First-principles data

[DFT-PBEsol] Ag₂CrGaF₈ in Cmmm (remark: doubtful): hole conductivity effective mass (directional harmonic mean) = 4.417 mₑ
[DFT-PBEsol] MgGa₂Te₄ in C2: hole conductivity effective mass (directional harmonic mean) = 0.274 mₑ
[DFT (r2SCAN)] HgZn₂SSe₂ in P3m1, neutral Hg-on-Zn antisite defect (next to 3 S and 1 Se), 24-atom cell: theoretical largest energy gap near the Fermi level = 0.386 eV, theoretical E_gap (HOMO-LUMO) = 0.386 eV
[DFT-PBEsol] Ti2ZnN in P63/mmc, (10-10) surface, 12.9 Å film: DOS within ~0.2 eV of EF = 0.680 states/eV per atom
[HISS] BaPd2Al5 in Immm, (010) surface, 18.3 Å film: theoretical band gap Eg = 0.0 eV
[hybrid DFT (HSE06)] Ca5ZnO6 in C2/m, (010) surface, 14.9 Å film: EA = 1.1 eV
[DFT (r2SCAN)] SrLaSi4 in I-4m2, (100) surface, 8.7 Å film: mean distance to the closest neighbouring atom = 2.574 Å, vertical distance between the film's topmost and bottommost nuclei = 6.721 Å, minimum interatomic distance = 2.298 Å
[PBEsol+DMFT] CoGe₂ in Fm-3m: theoretical band gap Eg = 0.0 eV; vs experiment: CoGe2 (phase not stated): band gap = 0 eV (metallic, no gap)
[DFT (r2SCAN)] CuBiIn₄Se₈ in R3m, neutral vacant In site (4-fold site), 28-atom cell (remark: doubtful: the moment doesn't fit the electron count, so bands are partly filled on this k-mesh): total spin magnetic moment of the cell = 0.793 Bohr magnetons, largest single-site spin moment (m_max) = 0.140 Bohr magnetons
[HISS] Hf₆VAs₂(10-10) surface in P-62m, 6.4 Å film: theoretical band gap Eg = 0.0 eV
[DFT (r2SCAN)] thortveitite (Sc2Si2O7) in C2/m, Re substituting for Sc, 1 in 8: energy of substitution = 8.9 eV
[DFT (r2SCAN)] Co₂Ag₃Al₃(010) surface in Cm, 7.2 Å film (remark: doubtful): specific surface energy = 1.5 J m⁻²